{"compound": "4H-SiC", "system": "substitutional tungsten impurity at the carbon site, polytype 4H, h site, charge q = +2, relaxed off-site into a configuration resembling W_i–V_C", "method": "r²SCAN + T-matrix", "remark": "not checked against measurements; the defect's scattering is probably a little low; a charged defect's resonance can depend on the cell's size", "frequency of the lowest phonon-scattering resonance, sharp or broad, determined from scattering phase shifts [THz]": 2.5}